Simulation summary

Formula  Space group  Case  Method  Remark  Result
gaseous TaHF3⁻  -  singlet, anion of: trifluorohydridotantalum  ωB97M-V//ωB97X-D3(BJ)  -  electronic energy of the triplet state with respect to the singlet state 0.40 eV
ClF$_{3}$ on the clean Ti-terminated TiN(111) surface  -  coverage 1.08 per nm², reacted: split into Cl (on Ti) and 3 × F (on Ti), 3 Cl-F bonds opened  rev-vdW-DF2  -  shortest bond length between an Cl atom of the adsorbate and an Ti atom of the surface 2.47 angstrom
rutile TiO$_{2}$ with 1 Ti replaced by Al and 1 by V in a supercell of 8 formula units  -  lowest-energy configuration found, relaxed to zero stress, space group P1, ideal rutile axes with a ≤ b, single domain at 0 K and constant strain  PBEsol  the same calculation in r2SCAN+rVV10 missed its lab check; the cell is polar, so this may be a frozen ferroelectric's response; undoped rutile TiO2 comes out much too soft  dielectric constant along c between fields of ±1 MV/cm 69.7; induced polarization at 1 MV/cm in the stiffer direction along the c axis 6.00 μC/cm²; W$_{st}$ at 1 MV/cm (along c, stiffer sense) 2.96 J/cm³; change in c-axis polarization on applying 1 MV/cm along c with the softer polarity 6.16 μC/cm²; c-axis energy storage density (ESD) at 1 MV/cm for the softer polarity 3.08 J/cm³
the aqueous equilibrium C6H11N3O2²⁺ ⇌ C6H10N3O2⁺ + H⁺  -  ligand, in any protonation state: L-histidinate  PBE0-D3(BJ)/SMD//B3LYP-D4 with no outer waters and a literature proton hydration energy  the same calculation in ωB97M-V/SMD missed its lab check; the method's mean absolute error on like measurements is 3.8 log units  pKa (25 °C) 0.2
dried amorphous SiO2, with strained, exposed Si and 1.4 free OH per nm²  -  reaction aniline → NHPh* + H* (by N-H scission, opening one of the surface's Si-O bonds), 1.45 nm² cell, gas at 10 Pa  transition-state theory on rev-vdW-DF2//r2SCAN+rVV10  this method missed its lab check on sticking probabilities; one patch of a glass that a learned potential made; the product can fall back, so it assumes a further step that takes 1 s; the slab has a lower form  log10 of net reaction events per site per second at 150 °C, disregarding competing reactions 3.1; log10 of net reaction events per site per second at 250 °C, disregarding competing reactions 2.5; log10 of net reaction events per site per second at 350 °C, disregarding competing reactions 0.3; log10 of net reaction events per site per second at 450 °C, disregarding competing reactions -1.6
gas-phase reaction SnH3(OtBu) → SnH3(OH) + Me2C=CH2  -  -  PBE0-D3(BJ)  not checked against measurements  molar enthalpy of reaction, Δ_rH_m, at 298 K 63.4 kJ mol⁻¹; reaction entropy at 298 K and 1 bar 177 J/(mol K)
zinc-blende SiGe  F-43m  vacancy of Ge, an ordered alloy, charge -2, spin 1, about D2d symmetry, nucleus: Si with 3 Ge at 2.43 to 2.50 Å, with the most spin, mean of 4 alike  HSE06  a lower, rearranged state exists; the state is in doubt; the isotropic part lacks core polarization  A$_{iso}$(²⁹Si) -232 MHz; anisotropic ²⁹Si hyperfine constant b (A∥ = a + 2b) -9.34 MHz
a single Mn adatom on bare β-Si3N4(0001)  -  -  transition-state theory on rev-vdW-DF2 with r2SCAN+rVV10's prefactor  the same calculation in r2SCAN+rVV10 missed its lab check on barriers; the surface is metastable, as it has a lower form  hopping rate per path in the easiest direction at 25 °C 5.2e-11 s⁻¹; hopping rate per path in the easiest direction at 100 °C 2e-06 s⁻¹; hopping rate per path in the easiest direction at 250 °C 0.33 s⁻¹; hopping rate per path in the easiest direction at 400 °C 250 s⁻¹
gaseous Rh(OAc)3  -  name: tris(acetato)rhodium  binary-encounter-Bethe (BEB) theory on Hartree-Fock orbitals with an ωB97M-V threshold  not checked against measurements; its ionization threshold is unsure; Hartree-Fock's electronic state may differ from DFT's  electron-impact ionization rate constant (Maxwellian EEDF, T$_{e}$ = 2 eV) 2.3e-16 m³/s; electron-impact ionization rate constant (Maxwellian EEDF, T$_{e}$ = 3 eV) 2.3e-15 m³/s; electron-impact ionization rate constant (Maxwellian EEDF, T$_{e}$ = 5 eV) 1.9e-14 m³/s; electron-impact ionization rate constant (Maxwellian EEDF, T$_{e}$ = 10 eV) 1.3e-13 m³/s
gas-phase dissociative electron attachment e⁻ + GaH(NMe2)2 → Ga(NMe2)2 + H⁻  -  -  ωB97M-V//ωB97X-D3(BJ)  not checked against measurements  0 K thermochemical limit for the reaction 2.74 eV
a-TiO$_{2}$ with a surface OH coverage of 4.1 per nm²  -  reaction [C4H9S]* + MoO2Cl2 → Cl* + [C4H9S]MoO2Cl at a full inhibitor layer of butanethiol (bound by BuSH + OH* → C4H9S* + H2O; 2.7 per nm²), slab cell with a surface area of 1.46 nm²  HSE06-D3(BJ)//r2SCAN+rVV10  not checked against measurements; in the adsorbed product the ligand only bridges to the surface; one patch of a glass that a learned potential made  energy of the adsorbed products relative to the separated reactants -1.42 eV
a-HfO$_{2}$ with a surface OH coverage of 6.7 per nm²  -  (cyclopentadienyl)tris(dimethylamido)hafnium adsorbed on a full inhibitor layer of acetylacetone (enol) (bound by Hacac + OH* → C5H7O2* + H2O; 3.3 per nm²), slab cell with a surface area of 1.19 nm²  optB88-vdW//r2SCAN+rVV10  not checked against measurements; one patch of a glass that a learned potential made  molecular adsorption energy, E(surface + molecule) − E(surface) − E(molecule) -0.99 eV
a-Al$_{2}$O$_{3}$ with a surface OH coverage of 7.2 per nm²  -  reaction C8H17S* → C8H16 + SH* at a full inhibitor layer of 1-octanethiol (bound by OctSH + OH* → C8H17S* + H2O; 4.5 per nm²), slab cell with a surface area of 1.11 nm²  transition-state theory on ωB97M-V//r2SCAN+rVV10  r2SCAN+rVV10 missed its lab check on layers' densities and losses; one patch of a glass that a learned potential made; the slab has a lower form; with estimated vibrations  log10(k$_{f}$/s⁻¹) at 250 °C -7.8
bare Mo(110) versus amorphous HfO2 with 6.7 F per nm²  -  initial uptake of MoF6 with no inhibitor, precursor partial pressure 10 Pa  transition-state theory on rev-vdW-DF2//r2SCAN+rVV10 (no better than guessing on published processes)  this method missed its lab check on sticking probabilities; first steps on ideal surfaces, not a film's selectivity; one patch of a glass that a learned potential made; the limits are for a further step that takes 1 s or no time; the slab has a lower form; this approach missed its lab check on selectivity; uptake on Mo(110) may be too high  lower limit of log10 of the uptake rate on Mo(110) over that on fluorinated HfO2 (400 °C) 0.0; lower limit of log10 of the uptake rate on Mo(110) over that on fluorinated HfO2 (550 °C) 0.1; upper limit of log10 of the uptake rate on Mo(110) over that on fluorinated HfO2 (400 °C) 3.5; upper limit of log10 of the uptake rate on Mo(110) over that on fluorinated HfO2 (550 °C) 5.8
HfSiO4  I41/amd  F on O's site, charge 0, spin 1/2, about Cs symmetry, nucleus: O with 1 Si at 1.65 Å and 2 Hf at 2.15 to 2.18 Å, 2.65 Å from the atom with the most spin  HSE06  this charge is never the stable one  isotropic ¹⁷O HFCC -68.3 MHz; anisotropic part b of the ¹⁷O hyperfine interaction (A∥ = a$_{iso}$ + 2b) -10.6 MHz; spin-up minus spin-down electron count in the atom's Voronoi cell 0.079 electrons; s-projected spin magnetization within the atom's PAW sphere 0.008 electrons; p-projected spin magnetization within the atom's PAW sphere 0.047 electrons
SiH$_{4}$ adsorbed on Si-terminated MnP-type RhSi(011) (axes b < a < c)  -  -  r2SCAN+rVV10//rev-vdW-DF2  the same calculation in rev-vdW-DF2 missed its lab check  adsorption energy, with more negative values meaning stronger binding -0.51 eV
YF3(010)  -  ligand transfer F* + SiCl4 → Cl* + SiFCl3, which hands Cl to a top Y atom (originally bonded to 8 F), 1.66 nm² cell  ωB97M-V//r2SCAN+rVV10  r2SCAN+rVV10 missed its lab check on barriers  barrier height measured from the adsorbed state 0.79 eV; relative energy of the transition state, with the separated reactants as zero 0.24 eV; reverse reaction barrier with the products still adsorbed 1.24 eV; effective activation energy E$_{a}$,eff (largest uphill climb from any state to a later one, desorption included) 0.79 eV
the reaction Al(Me-amd)(C2H5)2* → Al(C2H5)2* + Me-amd* on Al/Ni-terminated NiAl(110)  -  Me-amd: N,N'-dimethylacetamidinate  r2SCAN+rVV10//rev-vdW-DF2  the same calculation in rev-vdW-DF2 missed its lab check  activation energy (E$_{a}$) relative to the adsorbed reactant state 0.32 eV; E$_{a}$,app (from the gas-phase reactant) -1.32 eV
Pca2_1 Hf$_{0.5}$Zr$_{0.5}$O$_{2}$ (110) slab in vacuum (8 cation layers)  -  clean slab, biaxial strain of -1.5%, polar axis along c, alternating Hf/Zr layers  HSE06 on r2SCAN+rVV10 geometries  not checked against measurements; the k-mesh can miss a band edge  mean IE of the two faces 6.35 eV; E$_{ea}$ averaged over the two sides 1.36 eV; theoretical energy band gap (counting any surface states) 4.99 eV
niobium trialuminide  I4/mmm  substitutional F (F_Al) in the off-centre configuration, Al sublattice 4d, Strukturbericht D0_22  PBEsol  not checked against measurements  formation energy relative to the most stable F site in the extreme Al-rich limit, where a native defect has zero formation energy 3.77 eV; formation energy relative to the most stable F site in the extreme Nb-rich limit, where a native defect has zero formation energy 0.27 eV; defect formation energy relative to the lowest-energy F site, with chemical potentials halfway between their extremes 1.72 eV
gas-phase reaction CH3CH(CH3)NCCHNC(CH3)CH3 → CH3C(CH3)NCH + CH3CH(CH3)NC  -  -  CCSD(T)//PBE0-D3(BJ)  not checked against measurements  298 K enthalpy of reaction 176.1 kJ mol⁻¹
dissociation of an adsorbed C6 chain into CCCC* and C2* on the Mo(321) surface  -  chain-C6: a chain of bare carbon atoms  RPBE//rev-vdW-DF2  not checked against measurements  reaction energy relative to isolated adsorbed species, without coadsorbate interactions -0.64 eV
ferroelectric Pca2_1 Hf$_{0.5}$Zr$_{0.5}$O$_{2}$(001) film sandwiched between Zr-terminated ZrB$_{2}$(0001) electrodes under short-circuit conditions  -  t$_{FE}$ = 8 cation layers, ordered alloy, ZrB$_{2}$ (AlB$_{2}$ type) strained to match the FE, single domain, abrupt electrode/FE interfaces, P = 0 for cubic fluorite  spin-polarized r2SCAN+rVV10 on geometries relaxed without spin  the same calculation in HSE06 missed its lab check; the film became distorted at an interface  n-type Schottky barrier with polarisation pointing away from the interface 0.90 eV; Schottky barrier for electrons Φ$_{Bn}$ (P toward the contact) 0.48 eV; p-type SBH (polarization away from the interface) 3.70 eV; hole SBH at the interface on the head side of the polarization vector 4.11 eV
ligand-transfer intermediate in the gas-phase reaction In(CH$_{3}$)$_{3}$ + Al(C$_{2}$H$_{5}$)$_{3}$ → In(C$_{2}$H$_{5}$)(CH$_{3}$)$_{2}$ + Al(C$_{2}$H$_{5}$)$_{2}$(CH$_{3}$)  -  total spin 0, having both the existing and the new bonds  PBE0-D3(BJ)//ωB97X-D3(BJ)  not checked against measurements  ΔH(298 K) relative to separated reactants -65.6 kJ mol⁻¹